First-principles data

β-Ga2O3 in C2/m, F on O's site next to Li on Ga's site, in its lowest form at each charge
functional: HSE06
remark: the supercell may bias an open shell's anisotropy; not checked against measurements
transition level above the valence band top at a hydrostatic volume change of -1.5% (0/-1): 1.332 eV
transition level above the valence band top at a hydrostatic volume change of +1.5% (0/-1): 1.368 eV
transition level above the valence band top at -2% biaxial strain in the (001) plane (0/-1): 1.272 eV
transition level above the valence band top at +2% biaxial strain in the (001) plane (0/-1): 1.365 eV
transition level above the valence band top at -1% strain under uniaxial stress along [100] (0/-1): 1.319 eV
transition level above the valence band top at +1% strain under uniaxial stress along [100] (0/-1): 1.382 eV

a-In-Zn-O (cation ratio In:Zn = 1:5), O atom (bonded to 1 In and 3 Zn; 3.96 Å from the defect) at an O vacancy holding two H (charge 0; as two H on metals; the missing O was bonded to 1 In and 3 Zn; nearest metals Zn at 2.0 Å, Zn at 2.1 Å, In at 2.4 Å, Zn at 2.6 Å and Zn at 2.6 Å)
functional: LAK on r2SCAN geometries
remark: such values missed their lab check; a learned potential made the glass
quadrupole coupling C_Q of ¹⁷O: 1.49 MHz

parallel bilayer InSe with AbbA BccB stacking, biaxially strained by -2%, stacking written from the bottom layer up, anion sites capitalized
functional: r2SCAN+rVV10
remark: not checked against measurements
interlayer spacing between the facing atomic planes: 3.167 Å
electrostatic potential step (vacuum above minus below): -6.5 mV
interlayer shear mode of rigid layers: 11.9 cm-1
interlayer breathing mode of rigid layers: 22.3 cm-1
mean electrostatic potential at the upper layer's atoms minus the lower's: -6.6 mV
electron transfer from the lower layer to the upper: 0.37 ×10¹² cm⁻²

Cl interstitial defect in amorphous InGaZnO4, charge -1, as a chloride ion, with Cl bonded to In at 2.64 Å, Zn at 2.64 Å
functional: r2SCAN
remark: a learned potential made the glass
highest harmonic wavenumber of the defect's atoms, with the host held: 206 cm-1
Bader charge of that Cl: -0.68 e

a-In-Zn-O (cation ratio In:Zn = 1:3), O atom (bonded to 1 In and 3 Zn; to 1 In and 4 Zn without the defect; 2.85 Å from the defect) at an O vacancy holding one H (charge -1; as H on metal; the missing O was bonded to 1 In and 3 Zn; nearest metals Zn at 1.9 Å, Zn at 2.0 Å, Zn at 2.1 Å, In at 2.1 Å and Zn at 3.0 Å)
functional: LAK on r2SCAN geometries
remark: such values missed their lab check; a learned potential made the glass; it may ionize in a larger cell; metals trap two of the electrons, and in HSE06 such forms are almost never as stable as charge +1
quadrupole coupling C_Q of ¹⁷O: 2.61 MHz

a-SiO2 with 4.1 F atoms/nm², etch step (*O)SiF3 + HF(g) + NH3(g) → *OH + NH3(g) + SiF4(g) (HF breaking the last Si-O back bond, with NH3 as the proton's relay; once the site has reacted with 1 HF), Si site, reactant r(Si-F) = 1.56, 1.57, 1.57 Å and r(Si-O) = 1.61 Å, rupture of the 1.61 Å bond, A_cell = 1.45 nm²
functional: HSE06-D3(BJ)//r2SCAN+rVV10 with a ωB97M-V cluster correction
remark: not checked against measurements; one patch of a glass that a learned potential made; one site of one small amorphous model; the surface is metastable, as it has a lower form
reaction energy (from the separated reactants to the separated products): -0.20 eV
reaction energy (from the separated reactants to the adsorbed products, before desorption): -1.23 eV
desorption energy of both gaseous products: 1.03 eV

surface-hydroxylated α-Al2O3(0001) with bridge-bonded OH at an areal density of 15.3 nm⁻², band of the Hf-O stretch of O bonded to two Al and Hf (mixed with the skeletal bend at Al bonded to six O; Al-O stretch of O bonded to two Al and Hf; one mode per cell) at the reacting site after the step O-HfCl3* + H2O → O-HfCl2(OH)* + HCl (earlier: HfCl4 binds at O-H and loses Cl as HCl), 1.4 nm² supercell
functional: rev-vdW-DF2
remark: the product may have lower forms
mean length of the stretching bonds: 1.989 Å

carbon in Fd-3m, no. 227, O_C center, defect charge +1, spin moment 1 μ_B, 1×10²⁰ defects per cm³, phonon-electron scattering not included
functional: PBEsol (partly with r2SCAN force constants) + T-matrix and Boltzmann transport
remark: the same calculation in r2SCAN missed its lab check on dopants that give free carriers; leaves out scattering by the defect's spin or reorientation; from a small supercell, whose images affect the defect strongly
lattice thermal conductivity at 200 K: 1840 W/(m K)
lattice thermal conductivity at 400 K: 634 W/(m K)
lattice thermal conductivity at 600 K: 487 W/(m K)

adsorbate-free Ru(0001), C atom (bonded to H and 2 C, and to Ru of the surface; C-C 1.44 Å, C-surface Ru 2.59 Å) of intact adsorbed PhSH, coverage 0.99 × 10¹⁴ cm⁻²
functional: r2SCAN on r2SCAN+rVV10 geometries
remark: at best metastable, as a reacted form is lower
Bader charge of C (ground state): -0.15 e
Bader charge of C (with the core hole, counting its charge): -1.19 e
adsorbate's gain of Bader electrons with the core hole (which overstates the charge transfer): 0.88

amorphous In-Ga-Zn-O (In:Ga:Zn = 3:1:1), O atom (neighbours In at 2.04 Å (which has 4 O), In at 2.20 Å (5 O), In at 2.36 Å (5 O), In at 2.47 Å (6 O); 2.14 Å from the defect) at an O vacancy (charge +1; the missing O was bonded to 2 In and 1 Ga; nearest metals In at 1.7 Å, Ga at 2.0 Å, In at 2.3 Å, In at 3.0 Å and In at 3.4 Å)
functional: HSE06 on r2SCAN geometries
remark: a learned potential made the glass; it may ionize in a larger cell; this form is never the stable one in HSE06
net s spin on the atom (in its PAW sphere): 0.008 electrons
net p spin on the atom (in its PAW sphere): 0.041 electrons

gaseous TeEtF⁻, doublet, anion of: ethylfluorotellurium
functional: ωB97X-D3(BJ)
Te-C distance (center to ligand): 2.139 Å
Te-F distance: 2.318 Å
C-Te-F angle: 78 degrees

gaseous SiEtCl, name: chloro(ethyl)silicon
functional: ωB97X-D3(BJ)
Hirshfeld charge on the Si atom: 0.25 e
Hirshfeld charge on the ethyl ligand: -0.10 e
Hirshfeld charge on the Cl atom: -0.15 e

amorphous SiO2 layer between (110)-oriented tungsten electrodes with an additional 1.8 oxygen atoms per square nanometre, O atom (bonded to 2 Si at 1.64 to 1.72 Å and 1 W at 2.46 Å; 2.5 Å into the amorphous SiO2 from the electrode's outer plane) in a stack
functional: r2SCAN ΔSCF
remark: atoms' shifts narrowly missed their lab check; one small model of the interface; the stack has a lower, rebuilt form; the shift's zero is unsure by a few tenths of an eV
core-level O 1s binding-energy shift (relative to the mean line 3 to 5.5 Å from the metal in the amorphous SiO2): -0.68 eV

amorphous In-Ga-Zn-O (In:Ga:Zn = 2:1:1), In atom (bonded to 6 O; 2.54 Å from the defect) at interstitial H (charge +1; as a hydroxyl; nearest metals Ga at 2.4 Å, In at 2.5 Å, Zn at 2.6 Å, In at 2.6 Å and Zn at 3.0 Å)
functional: r2SCAN
remark: not checked against measurements; a learned potential made the glass; without the cell's charged background, about 0.2 eV higher per unit of positive charge; with the core hole its sign may differ
initial-state In 1s binding-energy shift (relative to its element's mean in the defect-free film): 0.48 eV
initial-state In 1s binding-energy shift (relative to the same atom without the defect): 0.01 eV

Si(100)-p(2×2) + 8.5 H/nm², adsorbed on the bare buckled-dimer surface, surface unit cell of 1.18 nm²
functional: r2SCAN+rVV10
remark: a rebuilt layer, which a real surface needn't reach
mean Bader charge before the modification (surface Si bonded to 1 H of the added atoms): -0.01 e
mean Bader charge after the modification (surface Si bonded to 1 H of the added atoms): 0.68 e
mean length of the intact back bonds to Si before the modification (surface Si bonded to 1 H of the added atoms): 2.352 Å
mean length of the intact back bonds to Si after the modification (surface Si bonded to 1 H of the added atoms): 2.376 Å

amorphous CaMgSi2O6, reaction Ca-O + H2O → Ca-OH + H-O of one molecule with one Ca-O bond, at one 2.56 Å bond picked as typical, with the attacked Ca bonded to 7 O, and the leaving O to 1 Si, 1 Mg and 2 Ca at angles of 92°, 93° and 96° to the bond, in the product
functional: r2SCAN+rVV10
remark: a learned potential made the glass; other bonds change too; the molecule falls apart with no barrier
Bader charge of the attacked Ca: 1.62 e
Bader charge of the leaving O: -1.52 e
Bader charge of the molecule's O: -1.43 e
Bader charge of the transferred H: 0.65 e

polar orthorhombic (Pca21) HfO2 with In on 6.25% of the cation sites and Ta on 6.25% of the cation sites, zero stress, single Hf28In2Ta2O64 SQS, single domain, axis 1 ∥ long axis, axis 3 ∥ P (fluorite reference)
functional: LDA
remark: not checked against measurements
elastic constant C11: 412 GPa
elastic constant C22: 411 GPa
elastic constant C33: 395 GPa
elastic constant C23: 140 GPa
elastic constant C13: 129 GPa
elastic constant C12: 168 GPa

bare TiN(100), reaction Ru(EtCp)(dmpd) → Ru(dmpd)* + EtCp* (Ru(EtCp)(dmpd) = (2,4-dimethylpentadienyl)(ethylcyclopentadienyl)ruthenium) at a full inhibitor layer of trimethoxy(propyl)silane (bound by Si(nPr)(OMe)3 → SiC5H13O2* + CH3O*; 1.7 per nm²), 1.78 nm² cell
functional: optB88-vdW//r2SCAN+rVV10
remark: not checked against measurements; a product has no bond to the surface, and might desorb; a spectator ligand has slipped on or left its metal
reaction energy (from the separated reactants to the adsorbed products): 0.97 eV

perovskite SrTiO3:Si (1 Si_Ti per 8 f.u.), space group R-3, zero stress, pseudocubic axes with a ≤ b ≤ c
functional: PBEsol
remark: the same calculation in PBEsol on the r2SCAN+rVV10 structure missed its lab check
optical permittivity along a: 6.05
optical permittivity along b: 6.05
optical permittivity along c: 6.05

Si32C16O48H32 supercell representing OSG (SiCOH) with one CH2 bridge per three oxygen bridges, one HF molecule, most favorable site in one cell, center to nearest glass atom 2.44 Å before insertion, shortest contact after insertion 1.61 Å for H–O, no thermal motion
functional: r2SCAN+rVV10
remark: the glass is a bond-switching model
Bader charge of the molecule: -0.05 e
bond length in the molecule: 0.964 Å
largest displacement of an atom of the glass: 0.11 Å
strain energy of the glass: 0.06 eV

dissociative electron ionisation of an isolated RuF2(OH) molecule into RuF2⁺, neutral OH and 2 outgoing electrons
functional: B2GP-PLYP-D3(BJ)//ωB97X-D3(BJ)
remark: not checked against measurements
thermochemical threshold energy at 0 K: 12.79 eV

gas-phase reaction Sc(MeCp)3 → Sc(MeCp)2 + MeCp
functional: CCSD(T)//PBE0-D3(BJ)
remark: not checked against measurements
reaction enthalpy at 298 K: 312.4 kJ/mol

bare Rh(111), surface Rh atom (bonded to 9 Rh, and to C of the adsorbate; 0.1 Å above the adsorbate-free surface's top heavy atom; one of 5 alike) beside the adsorbed product of the step W(CO)5* → W(CO)4* + CO* (earlier: W(CO)6 dissociates at its bond to CO), coverage 1.01 per nm²
functional: PBEsol ΔSCF on r2SCAN+rVV10 geometries
remark: its lab check passed, but had no case like this; the product may have lower forms
core-level Rh 3d5/2 binding energy (from the Fermi level, calibrated to one measured line): 306.90 eV
core-level Rh 3d5/2 binding-energy shift (relative to the substrate's own line): -0.31 eV

anatase (titania), F_O center, q = +1
functional: r2SCAN
Bader charge of Ti (mean over 2 atoms 2.1 Å from the defect's centre): 2.33 e
Bader charge of Ti (one atom 2.2 Å from the defect's centre): 2.32 e
Bader charge of O (mean over 2 atoms 2.5 Å from the defect's centre): -1.17 e
Bader charge of O (one atom 2.7 Å from the defect's centre): -1.16 e
Bader charge of O (mean over 3 atoms 2.8 Å from the defect's centre): -1.16 e
Bader charge of O (mean over 2 atoms 3.0 Å from the defect's centre): -1.16 e